First-principles data

At the r²SCAN+rVV10 level, ReOBr4 (space group I4/m) shows a volume-normalized absorption cross section of a small nanosphere in water (400–700 nm) of 26 μm²/μm³ and a volume-normalized absorption cross section of a small nanosphere in water (700–1350 nm) of 5.9 μm²/μm³.